Relaxed structures from a DFT study of Ru on Ag's site at the 1/2⟨110⟩ edge dislocation in Ag (Fm-3m)

They can include metastable forms and reference structures, such as a clean host or a free molecule. Learned potentials proposed many of the starting structures, and made any amorphous part.

The defect in the dipole's cell (Ag743Ru), relaxed in PBEsol with the first 502 atoms held:
744
Lattice="44.7243 0 0 0.0742 28.0606 2.4825 0 0 9.93" pbc="T T T"
Ag 2.851 1.278 0.74
Ag 17.828 1.309 0.727
Ag 5.831 1.37 0.713
Ag 8.823 1.406 0.7
Ag 11.834 1.407 0.698
Ag 14.84 1.382 0.706
Ag 21.371 8.113 0.733
Ag 26.768 0.944 0.816
Ag 29.738 0.881 0.825
Ag 32.713 0.858 0.827
Ag 35.686 0.871 0.828
Ag 38.652 0.923 0.821
Ag 41.619 1.02 0.801
Ag 23.794 1.052 0.793
Ag 44.594 1.149 0.772
Ag 20.813 1.187 0.76
Ag 2.205 8.219 0.763
Ag 18.615 8.267 0.823
Ag 4.942 8.344 0.886
Ag 15.89 8.344 0.969
Ag 7.666 8.354 1.034
Ag 10.408 8.318 1.119
Ag 13.159 8.323 1.093
Ag 7.291 3.689 1.427
Ag 10.323 3.689 1.405
Ag 13.361 3.683 1.412
Ag 16.388 3.652 1.448
Ag 22.384 3.413 1.539
Ag 1.283 3.509 1.516
Ag 19.396 3.549 1.497
Ag 4.277 3.631 1.471
Ag 28.304 3.215 1.581
Ag 31.247 3.175 1.585
Ag 34.188 3.17 1.587
Ag 37.128 3.201 1.586
Ag 25.353 3.294 1.567
Ag 40.073 3.27 1.574
Ag 43.03 3.377 1.551
Ag 22.903 10.407 1.585
Ag 42.62 10.367 1.566
Ag 0.684 10.513 1.605
Ag 20.121 10.562 1.635
Ag 3.462 10.659 1.667
Ag 6.243 10.733 1.748
Ag 17.342 10.686 1.708
Ag 0.55 17.631 1.697
Ag 3.353 17.748 1.724
Ag 20.268 17.665 1.696
Ag 6.171 17.817 1.743
Ag 14.646 17.824 1.748
Ag 17.464 17.769 1.726
Ag 9.02 10.729 1.817
Ag 11.79 10.718 1.832
Ag 14.562 10.723 1.789
Ag 8.997 17.844 1.758
Ag 11.822 17.844 1.761
Ag 8.808 5.973 2.09
Ag 11.844 5.965 2.076
Ag 14.892 5.957 2.115
Ag 17.975 5.896 2.209
Ag 5.738 5.956 2.161
Ag 41.464 5.625 2.344
Ag 23.972 5.651 2.331
Ag 44.409 5.737 2.311
Ag 21.005 5.773 2.288
Ag 2.676 5.865 2.253
Ag 29.819 5.511 2.363
Ag 32.726 5.492 2.366
Ag 35.631 5.503 2.367
Ag 38.542 5.545 2.361
Ag 26.904 5.562 2.354
Ag 43.964 12.809 2.443
Ag 7.437 27.154 2.445
Ag 10.408 27.176 2.444
Ag 13.383 27.163 2.445
Ag 21.567 12.853 2.458
Ag 2.026 12.96 2.481
Ag 18.78 12.996 2.5
Ag 4.818 13.067 2.527
Ag 40.269 26.726 2.541
Ag 25.29 26.754 2.535
Ag 43.249 26.849 2.509
Ag 22.306 26.885 2.501
Ag 1.503 26.981 2.479
Ag 19.326 27.015 2.471
Ag 4.472 27.089 2.455
Ag 16.354 27.112 2.452
Ag 7.614 13.105 2.576
Ag 10.404 13.104 2.605
Ag 13.193 13.098 2.594
Ag 15.985 13.076 2.55
Ag 1.839 20.052 2.575
Ag 4.688 20.14 2.578
Ag 18.983 20.08 2.573
Ag 7.549 20.188 2.581
Ag 10.413 20.203 2.584
Ag 13.275 20.193 2.583
Ag 16.134 20.155 2.579
Ag 1.36 1.215 3.238
Ag 4.34 1.331 3.207
Ag 19.32 1.252 3.226
Ag 7.325 1.394 3.187
Ag 10.328 1.41 3.181
Ag 13.339 1.399 3.183
Ag 16.335 1.353 3.197
Ag 25.595 7.933 3.179
Ag 39.893 7.911 3.177
Ag 22.768 8.042 3.195
Ag 42.737 8.008 3.181
Ag 0.821 8.142 3.21
Ag 28.253 0.907 3.305
Ag 31.225 0.865 3.309
Ag 34.2 0.86 3.31
Ag 37.169 0.891 3.308
Ag 25.282 0.993 3.289
Ag 40.134 0.966 3.295
Ag 22.304 1.118 3.26
Ag 43.105 1.082 3.269
Ag 19.987 8.192 3.252
Ag 3.578 8.291 3.299
Ag 0.601 15.26 3.319
Ag 20.211 15.298 3.324
Ag 17.251 8.322 3.375
Ag 6.304 8.363 3.445
Ag 3.395 15.386 3.351
Ag 17.415 15.407 3.36
Ag 6.198 15.457 3.383
Ag 9.004 15.478 3.409
Ag 11.808 15.476 3.415
Ag 14.612 15.46 3.395
Ag 0.195 22.325 3.434
Ag 3.134 22.431 3.405
Ag 20.63 22.358 3.43
Ag 6.052 22.502 3.391
Ag 8.961 22.537 3.387
Ag 11.866 22.54 3.388
Ag 14.774 22.515 3.392
Ag 17.692 22.455 3.404
Ag 14.527 8.338 3.522
Ag 9.034 8.334 3.572
Ag 11.785 8.315 3.603
Ag 5.781 3.67 3.93
Ag 8.806 3.692 3.894
Ag 11.843 3.686 3.887
Ag 14.876 3.675 3.91
Ag 23.871 3.349 4.037
Ag 41.549 3.32 4.047
Ag 44.516 3.442 4.017
Ag 20.892 3.481 4.002
Ag 2.778 3.575 3.977
Ag 17.894 3.609 3.955
Ag 26.83 3.249 4.058
Ag 29.776 3.19 4.066
Ag 32.718 3.168 4.068
Ag 35.658 3.181 4.069
Ag 38.599 3.23 4.064
Ag 44.016 10.436 4.065
Ag 21.511 10.482 4.09
Ag 2.073 10.59 4.115
Ag 18.733 10.634 4.151
Ag 4.852 10.708 4.189
Ag 15.952 10.715 4.233
Ag 1.949 17.695 4.195
Ag 18.868 17.723 4.195
Ag 4.76 17.789 4.216
Ag 7.584 17.835 4.234
Ag 10.41 17.846 4.244
Ag 13.234 17.837 4.239
Ag 16.056 17.802 4.22
Ag 22.225 24.591 4.223
Ag 43.327 24.556 4.23
Ag 1.575 24.684 4.197
Ag 19.252 24.716 4.192
Ag 4.529 24.784 4.176
Ag 7.472 24.844 4.168
Ag 16.298 24.805 4.175
Ag 10.412 24.866 4.168
Ag 13.353 24.854 4.169
Ag 7.633 10.738 4.27
Ag 10.406 10.721 4.314
Ag 13.175 10.72 4.3
Ag 16.433 5.937 4.64
Ag 7.278 5.972 4.6
Ag 10.327 5.968 4.559
Ag 13.363 5.963 4.571
Ag 19.499 5.839 4.736
Ag 4.199 5.92 4.693
Ag 28.363 5.532 4.842
Ag 31.273 5.498 4.847
Ag 34.178 5.494 4.849
Ag 37.086 5.52 4.848
Ag 25.441 5.602 4.827
Ag 40.001 5.581 4.837
Ag 22.495 5.708 4.795
Ag 42.932 5.678 4.812
Ag 1.173 5.801 4.769
Ag 0.633 12.886 4.944
Ag 2.988 27.04 4.948
Ag 5.954 27.127 4.931
Ag 14.869 27.143 4.93
Ag 17.839 27.069 4.942
Ag 8.922 27.17 4.926
Ag 11.896 27.174 4.927
Ag 20.174 12.93 4.96
Ag 3.421 13.022 4.986
Ag 17.383 13.045 5.007
Ag 6.216 13.094 5.035
Ag 20.397 20.026 5.048
Ag 23.798 26.817 5.001
Ag 41.759 26.784 5.008
Ag 44.739 26.916 4.976
Ag 20.815 26.952 4.968
Ag 9.01 13.107 5.078
Ag 11.798 13.101 5.087
Ag 14.588 13.092 5.058
Ag 0.425 19.994 5.052
Ag 3.261 20.101 5.06
Ag 17.561 20.123 5.059
Ag 6.118 20.168 5.062
Ag 8.981 20.199 5.065
Ag 11.844 20.201 5.067
Ag 14.705 20.178 5.064
Ag 44.594 1.149 5.736
Ag 20.813 1.187 5.725
Ag 2.851 1.278 5.705
Ag 17.828 1.309 5.692
Ag 5.831 1.37 5.678
Ag 8.823 1.406 5.665
Ag 11.834 1.407 5.663
Ag 14.84 1.382 5.671
Ag 24.177 7.982 5.667
Ag 41.318 7.954 5.66
Ag 21.371 8.113 5.698
Ag 44.147 8.07 5.673
Ag 2.206 8.219 5.728
Ag 26.768 0.944 5.781
Ag 29.738 0.881 5.79
Ag 32.713 0.858 5.792
Ag 35.686 0.87 5.793
Ag 38.651 0.923 5.786
Ag 41.619 1.02 5.766
Ag 23.794 1.052 5.758
Ag 18.615 8.267 5.788
Ag 1.997 15.329 5.818
Ag 4.796 15.429 5.849
Ag 18.814 15.36 5.824
Ag 4.942 8.344 5.851
Ag 15.89 8.344 5.934
Ag 16.013 15.44 5.86
Ag 7.601 15.472 5.88
Ag 10.407 15.479 5.898
Ag 13.21 15.471 5.89
Ag 22.113 22.297 5.934
Ag 43.437 22.262 5.939
Ag 1.668 22.382 5.9
Ag 19.157 22.411 5.897
Ag 4.594 22.471 5.879
Ag 7.507 22.523 5.871
Ag 10.414 22.542 5.87
Ag 13.32 22.531 5.872
Ag 16.231 22.489 5.879
Ag 7.666 8.354 5.999
Ag 10.408 8.318 6.084
Ag 13.159 8.323 6.058
Ag 4.277 3.631 6.436
Ag 7.291 3.689 6.392
Ag 10.324 3.689 6.37
Ag 13.361 3.683 6.378
Ag 16.388 3.652 6.413
Ag 28.304 3.215 6.546
Ag 25.353 3.294 6.532
Ag 40.073 3.27 6.54
Ag 22.384 3.413 6.504
Ag 43.03 3.377 6.516
Ag 1.283 3.509 6.481
Ag 19.396 3.549 6.462
Ag 42.62 10.367 6.531
Ag 31.247 3.175 6.55
Ag 34.188 3.17 6.552
Ag 37.128 3.201 6.55
Ag 22.903 10.407 6.55
Ag 0.684 10.512 6.57
Ag 20.121 10.562 6.6
Ag 3.462 10.659 6.632
Ag 8.942 24.859 6.65
Ag 6.243 10.733 6.713
Ag 17.343 10.687 6.673
Ag 0.55 17.631 6.662
Ag 3.353 17.748 6.689
Ag 20.268 17.665 6.661
Ag 6.171 17.817 6.708
Ag 8.997 17.844 6.723
Ag 11.822 17.844 6.725
Ag 14.646 17.824 6.713
Ag 17.464 17.769 6.691
Ag 23.719 24.522 6.727
Ag 41.834 24.489 6.733
Ag 0.092 24.622 6.695
Ag 3.054 24.738 6.667
Ag 20.736 24.657 6.689
Ag 6.001 24.819 6.653
Ag 14.825 24.834 6.654
Ag 17.773 24.765 6.664
Ag 11.883 24.864 6.651
Ag 9.02 10.73 6.781
Ag 11.79 10.718 6.797
Ag 14.563 10.723 6.754
Ag 11.843 5.965 7.041
Ag 5.738 5.956 7.126
Ag 8.807 5.973 7.055
Ag 14.893 5.957 7.08
Ag 2.676 5.865 7.218
Ag 17.974 5.896 7.174
Ag 29.819 5.511 7.328
Ag 32.726 5.492 7.331
Ag 35.631 5.503 7.332
Ag 38.542 5.546 7.326
Ag 26.904 5.562 7.319
Ag 41.464 5.625 7.309
Ag 23.972 5.651 7.296
Ag 44.409 5.737 7.276
Ag 21.005 5.773 7.252
Ag 43.964 12.809 7.408
Ag 21.567 12.853 7.423
Ag 2.026 12.96 7.446
Ag 1.503 26.981 7.444
Ag 19.326 27.015 7.436
Ag 4.472 27.089 7.42
Ag 16.354 27.112 7.416
Ag 7.437 27.154 7.41
Ag 10.408 27.176 7.409
Ag 13.383 27.163 7.411
Ag 18.78 12.996 7.465
Ag 4.818 13.067 7.492
Ag 7.614 13.105 7.541
Ag 15.985 13.076 7.515
Ag 1.839 20.052 7.54
Ag 4.688 20.14 7.543
Ag 18.983 20.08 7.538
Ag 7.549 20.188 7.546
Ag 10.413 20.203 7.549
Ag 13.275 20.193 7.548
Ag 16.134 20.155 7.544
Ag 40.269 26.726 7.506
Ag 25.29 26.754 7.5
Ag 43.249 26.849 7.474
Ag 22.306 26.885 7.466
Ag 10.404 13.104 7.57
Ag 13.192 13.098 7.559
Ag 10.327 1.41 8.146
Ag 13.339 1.398 8.148
Ag 25.595 7.933 8.144
Ag 39.893 7.911 8.141
Ag 42.737 8.008 8.146
Ag 22.304 1.118 8.225
Ag 43.105 1.082 8.234
Ag 1.36 1.215 8.203
Ag 4.34 1.331 8.172
Ag 19.32 1.252 8.191
Ag 7.325 1.394 8.152
Ag 16.335 1.353 8.162
Ag 22.768 8.043 8.16
Ag 0.821 8.142 8.175
Ag 19.987 8.192 8.217
Ag 28.253 0.907 8.27
Ag 31.225 0.865 8.274
Ag 34.2 0.86 8.275
Ag 37.169 0.891 8.273
Ag 25.282 0.993 8.254
Ag 40.134 0.966 8.26
Ag 3.578 8.291 8.264
Ag 17.251 8.322 8.34
Ag 0.601 15.26 8.284
Ag 20.211 15.298 8.289
Ag 3.395 15.386 8.316
Ag 17.414 15.407 8.325
Ag 6.198 15.457 8.348
Ag 6.304 8.363 8.41
Ag 9.004 15.478 8.374
Ag 11.808 15.476 8.38
Ag 14.612 15.46 8.36
Ag 0.196 22.325 8.399
Ag 3.134 22.43 8.37
Ag 20.63 22.358 8.395
Ag 6.052 22.502 8.356
Ag 8.961 22.537 8.352
Ag 11.866 22.54 8.353
Ag 14.774 22.515 8.357
Ag 17.692 22.455 8.369
Ag 9.034 8.333 8.537
Ag 14.527 8.338 8.487
Ag 11.785 8.315 8.568
Ag 2.778 3.575 8.942
Ag 17.894 3.609 8.92
Ag 5.782 3.67 8.895
Ag 8.805 3.692 8.86
Ag 11.843 3.686 8.852
Ag 14.877 3.675 8.874
Ag 26.83 3.249 9.023
Ag 29.776 3.19 9.031
Ag 32.718 3.168 9.033
Ag 35.658 3.181 9.034
Ag 38.599 3.23 9.029
Ag 23.871 3.349 9.002
Ag 41.55 3.319 9.012
Ag 44.516 3.442 8.982
Ag 20.893 3.481 8.967
Ag 44.016 10.436 9.03
Ag 21.51 10.483 9.055
Ag 2.073 10.59 9.08
Ag 18.732 10.634 9.116
Ag 4.529 24.783 9.141
Ag 7.472 24.844 9.133
Ag 16.298 24.805 9.14
Ag 10.413 24.866 9.133
Ag 13.353 24.854 9.134
Ag 4.852 10.708 9.154
Ag 7.633 10.737 9.235
Ag 15.952 10.715 9.198
Ag 1.949 17.695 9.159
Ag 18.868 17.723 9.159
Ag 4.761 17.789 9.18
Ag 7.584 17.835 9.198
Ag 10.41 17.847 9.208
Ag 13.234 17.837 9.203
Ag 16.056 17.802 9.184
Ag 22.225 24.591 9.188
Ag 43.327 24.556 9.195
Ag 1.575 24.684 9.162
Ag 19.252 24.716 9.157
Ag 10.405 10.721 9.279
Ag 13.175 10.721 9.265
Ag 10.328 5.968 9.524
Ag 13.363 5.963 9.535
Ag 16.434 5.937 9.606
Ag 7.278 5.973 9.566
Ag 1.173 5.801 9.734
Ag 19.5 5.839 9.701
Ag 4.199 5.92 9.658
Ag 28.363 5.532 9.807
Ag 31.273 5.498 9.812
Ag 34.178 5.494 9.814
Ag 37.086 5.52 9.813
Ag 25.441 5.602 9.792
Ag 40.001 5.581 9.802
Ag 22.495 5.708 9.76
Ag 42.932 5.678 9.777
Ag 0.633 12.886 9.909
Ag 20.174 12.93 9.925
Ag 44.739 26.916 9.94
Ag 2.988 27.04 9.912
Ag 20.815 26.952 9.932
Ag 5.954 27.127 9.895
Ag 14.869 27.143 9.894
Ag 17.839 27.069 9.906
Ag 8.921 27.17 9.89
Ag 11.896 27.174 9.892
Ag 3.421 13.022 9.951
Ag 17.383 13.045 9.972
Ag 6.216 13.094 10
Ag 9.01 13.106 10.043
Ag 14.588 13.092 10.023
Ag 0.425 19.994 10.016
Ag 20.397 20.026 10.012
Ag 3.261 20.101 10.024
Ag 17.561 20.123 10.023
Ag 6.118 20.168 10.026
Ag 8.981 20.199 10.029
Ag 11.844 20.201 10.031
Ag 14.705 20.178 10.028
Ag 23.798 26.817 9.965
Ag 41.759 26.784 9.972
Ag 11.798 13.101 10.052
Ag 24.177 7.982 10.632
Ag 41.318 7.954 10.625
Ag 44.147 8.07 10.638
Ag 1.997 15.329 10.782
Ag 4.796 15.429 10.813
Ag 16.014 15.439 10.824
Ag 18.814 15.36 10.788
Ag 7.601 15.472 10.844
Ag 4.595 22.471 10.843
Ag 7.507 22.523 10.835
Ag 10.414 22.542 10.834
Ag 13.32 22.531 10.836
Ag 16.231 22.489 10.843
Ag 10.406 15.479 10.862
Ag 13.21 15.471 10.854
Ag 22.113 22.297 10.898
Ag 43.437 22.262 10.903
Ag 1.668 22.382 10.864
Ag 19.158 22.411 10.861
Ag 3.054 24.739 11.631
Ag 6.002 24.819 11.617
Ag 14.825 24.834 11.618
Ag 17.773 24.765 11.628
Ag 8.943 24.859 11.614
Ag 11.883 24.864 11.615
Ag 23.719 24.522 11.691
Ag 41.834 24.489 11.697
Ag 0.092 24.622 11.659
Ag 20.736 24.657 11.653
Ag 28.517 10.221 1.526
Ag 31.341 10.199 1.509
Ag 34.164 10.194 1.508
Ag 36.991 10.206 1.521
Ag 39.812 10.263 1.542
Ag 25.702 10.289 1.553
Ag 39.706 17.344 1.585
Ag 25.838 17.372 1.586
Ag 23.057 17.515 1.652
Ag 42.487 17.479 1.652
Ag 30.03 19.696 2.216
Ag 32.773 19.718 2.17
Ag 35.516 19.685 2.216
Ag 29.958 12.571 2.348
Ag 32.761 12.571 2.325
Ag 35.565 12.561 2.344
Ag 27.304 19.694 2.348
Ag 38.243 19.673 2.348
Ag 27.155 12.611 2.385
Ag 38.371 12.59 2.377
Ag 24.356 12.707 2.422
Ag 41.174 12.673 2.41
Ag 24.573 19.807 2.481
Ag 40.974 19.775 2.483
Ag 21.803 19.96 2.55
Ag 43.744 19.925 2.554
Ag 31.28 26.628 2.572
Ag 34.287 26.623 2.573
Ag 37.287 26.648 2.565
Ag 28.277 26.665 2.562
Ag 31.376 14.941 3.139
Ag 34.161 14.935 3.138
Ag 31.308 7.838 3.168
Ag 34.17 7.834 3.168
Ag 28.448 7.868 3.173
Ag 37.033 7.855 3.174
Ag 28.585 14.949 3.189
Ag 36.951 14.934 3.185
Ag 25.789 15.013 3.244
Ag 39.749 14.985 3.238
Ag 22.999 15.145 3.287
Ag 42.539 15.107 3.282
Ag 23.61 22.231 3.48
Ag 41.941 22.197 3.484
Ag 26.659 22.115 3.57
Ag 38.893 22.09 3.573
Ag 29.742 22.069 3.656
Ag 32.778 22.062 3.68
Ag 35.813 22.057 3.657
Ag 32.772 17.316 3.919
Ag 35.533 17.3 3.949
Ag 27.109 10.25 4.022
Ag 29.929 10.207 3.998
Ag 32.752 10.192 3.986
Ag 35.577 10.197 3.995
Ag 38.402 10.23 4.014
Ag 24.301 10.341 4.05
Ag 41.218 10.309 4.036
Ag 27.229 17.33 4.028
Ag 30.01 17.311 3.951
Ag 38.315 17.308 4.026
Ag 24.446 17.437 4.104
Ag 41.098 17.405 4.103
Ag 21.665 17.594 4.159
Ag 43.879 17.557 4.16
Ag 31.264 24.349 4.348
Ag 34.297 24.342 4.349
Ag 37.325 24.347 4.32
Ag 28.234 24.365 4.318
Ag 40.336 24.427 4.273
Ag 25.219 24.456 4.268
Ag 31.401 19.71 4.666
Ag 34.146 19.705 4.666
Ag 31.36 12.563 4.817
Ag 34.163 12.558 4.815
Ag 36.968 12.569 4.844
Ag 28.664 19.687 4.757
Ag 36.883 19.671 4.757
Ag 28.557 12.585 4.85
Ag 39.773 12.624 4.876
Ag 25.755 12.651 4.886
Ag 42.57 12.736 4.909
Ag 22.961 12.776 4.923
Ag 25.94 19.737 4.903
Ag 39.607 19.71 4.903
Ag 23.194 19.885 5.007
Ag 42.354 19.851 5.01
Ag 26.784 26.701 5.032
Ag 38.778 26.678 5.037
Ag 29.775 26.642 5.051
Ag 32.783 26.624 5.059
Ag 35.79 26.631 5.053
Ag 29.983 14.94 5.646
Ag 32.768 14.93 5.613
Ag 35.553 14.93 5.643
Ag 32.739 7.835 5.65
Ag 35.601 7.843 5.653
Ag 27.02 7.896 5.658
Ag 29.878 7.851 5.652
Ag 38.464 7.879 5.658
Ag 27.188 14.973 5.699
Ag 38.349 14.951 5.694
Ag 41.145 15.039 5.744
Ag 24.393 15.072 5.75
Ag 21.606 15.224 5.789
Ag 43.932 15.184 5.784
Ag 40.428 22.137 6.006
Ag 25.124 22.167 6.002
Ag 28.209 22.081 6.104
Ag 37.345 22.063 6.105
Ag 31.272 22.065 6.161
Ag 34.284 22.059 6.161
Ag 31.397 17.306 6.435
Ag 34.147 17.301 6.434
Ag 28.518 10.223 6.493
Ag 31.341 10.198 6.474
Ag 34.164 10.194 6.473
Ag 36.99 10.208 6.488
Ag 25.703 10.29 6.517
Ag 39.812 10.264 6.507
Ag 28.62 17.314 6.471
Ag 36.923 17.298 6.469
Ag 39.707 17.345 6.549
Ag 25.837 17.373 6.55
Ag 23.057 17.515 6.617
Ag 42.487 17.479 6.618
Ag 32.781 24.342 6.838
Ag 35.813 24.34 6.822
Ag 26.725 24.4 6.774
Ag 29.747 24.352 6.82
Ag 38.833 24.377 6.778
Ag 30.025 19.705 7.176
Ag 32.773 19.67 7.153
Ag 35.521 19.694 7.176
Ag 29.963 12.579 7.316
Ag 32.762 12.57 7.297
Ag 35.561 12.569 7.312
Ag 38.37 12.591 7.342
Ag 27.302 19.696 7.315
Ag 38.245 19.674 7.315
Ag 27.157 12.612 7.35
Ag 24.358 12.708 7.387
Ag 41.172 12.674 7.376
Ag 24.572 19.806 7.446
Ag 40.975 19.774 7.448
Ag 43.745 19.925 7.52
Ag 21.802 19.96 7.516
Ag 31.278 26.628 7.539
Ag 34.288 26.623 7.54
Ag 37.287 26.648 7.53
Ag 28.277 26.665 7.527
Ag 31.308 7.84 8.133
Ag 34.17 7.836 8.134
Ag 28.448 7.868 8.138
Ag 37.033 7.855 8.139
Ag 31.386 14.963 8.115
Ag 34.152 14.959 8.113
Ag 36.947 14.935 8.151
Ag 25.793 15.014 8.207
Ag 28.59 14.951 8.155
Ag 39.745 14.986 8.202
Ag 42.538 15.108 8.248
Ag 23 15.146 8.253
Ag 23.609 22.231 8.446
Ag 26.657 22.117 8.532
Ag 38.895 22.092 8.534
Ag 41.941 22.197 8.45
Ag 32.777 22.044 8.647
Ag 29.737 22.072 8.624
Ag 35.818 22.059 8.624
Ag 30.023 17.308 8.913
Ru 32.772 17.31 8.883
Ag 35.521 17.298 8.912
Ag 27.109 10.249 8.986
Ag 29.929 10.209 8.963
Ag 32.752 10.198 8.953
Ag 35.577 10.2 8.961
Ag 38.402 10.229 8.979
Ag 24.3 10.341 9.015
Ag 41.218 10.308 9
Ag 27.23 17.331 8.991
Ag 38.313 17.309 8.989
Ag 24.445 17.437 9.07
Ag 41.099 17.405 9.07
Ag 21.663 17.594 9.124
Ag 43.88 17.558 9.125
Ag 40.337 24.427 9.237
Ag 25.219 24.456 9.232
Ag 31.267 24.34 9.313
Ag 34.293 24.334 9.314
Ag 28.229 24.37 9.283
Ag 37.329 24.352 9.286
Ag 31.409 19.673 9.62
Ag 34.136 19.668 9.62
Ag 28.673 19.686 9.722
Ag 36.874 19.67 9.722
Ag 28.556 12.585 9.812
Ag 31.361 12.573 9.784
Ag 34.162 12.568 9.782
Ag 36.968 12.569 9.807
Ag 39.774 12.623 9.842
Ag 25.754 12.651 9.852
Ag 42.57 12.736 9.873
Ag 22.961 12.776 9.886
Ag 25.946 19.737 9.868
Ag 39.601 19.709 9.868
Ag 23.197 19.885 9.971
Ag 42.35 19.851 9.975
Ag 29.777 26.639 10.016
Ag 32.783 26.621 10.024
Ag 35.788 26.627 10.018
Ag 26.782 26.704 9.998
Ag 38.78 26.681 10.003
Ag 32.739 7.836 10.615
Ag 35.601 7.843 10.618
Ag 27.019 7.894 10.623
Ag 29.878 7.851 10.617
Ag 38.465 7.877 10.623
Ag 29.978 14.936 10.614
Ag 35.559 14.926 10.611
Ag 32.768 14.968 10.565
Ag 27.187 14.973 10.664
Ag 38.351 14.951 10.659
Ag 41.144 15.039 10.708
Ag 24.394 15.073 10.713
Ag 43.932 15.184 10.749
Ag 21.606 15.224 10.754
Ag 40.426 22.136 10.97
Ag 25.125 22.167 10.966
Ag 28.201 22.081 11.066
Ag 31.256 22.056 11.114
Ag 34.301 22.05 11.114
Ag 37.353 22.062 11.067
Ag 31.399 17.321 11.349
Ag 34.145 17.315 11.348
Ag 28.621 17.311 11.43
Ag 36.922 17.295 11.428
Ag 26.724 24.4 11.741
Ag 38.833 24.377 11.744
Ag 32.781 24.333 11.8
Ag 35.814 24.34 11.785
Ag 29.746 24.352 11.784
